Calculated properties

Q: What does a mean-field microkinetic model on optB88-vdW//rev-vdW-DF2 (worse than guessing on published processes) give for three-step thermal ALD of Ru on the Ru(0001) surface with sequential Ru(CO)5, O3 and H2 exposures (doses: 10 Pa for 2 s then 100 Pa for 10 s then 100 Pa for 10 s, with 5 s purges) (remark: this model missed its lab check; the model has no sink for the precursor's carbon, so any that stays limits growth; unlimited, CVD-like growth from an endless supply of gas)?
A: The net Ru growth per cycle (100 °C) is 7.7 atoms/nm² and the net Ru growth per cycle (200 °C) is 4700 atoms/nm².